Computed values

## the reaction RuO(Me-amd)* → RuO* + Me-amd* on Ru(10-11), Me-amd: N,N'-dimethylacetamidinate
RPBE//rev-vdW-DF2 results
activation barrier from the adsorbed reactant: 0.02 eV

## dissociation of adsorbed Si2H6 into 2 adsorbed SiH3 on Mo(110) at a Cl precoverage of 5.3 nm⁻², cell cross-section 1.12 nm^2
optB88-vdW//rev-vdW-DF2 results
remark: the same calculation in rev-vdW-DF2 missed its lab check on clean surfaces' barriers; an adsorbate has partly split; it may split as it lands; the layer rearranges into a higher form than its reference, and a lower one may exist
activation barrier from the adsorbed reactant: 0.42 eV

## CH2CHC(a) → CHCHC(a) + H(a) on the Rh(211) facet
optB88-vdW//rev-vdW-DF2 results
remark: the same calculation in rev-vdW-DF2 missed its lab check
activation barrier from the adsorbed reactant: 0.38 eV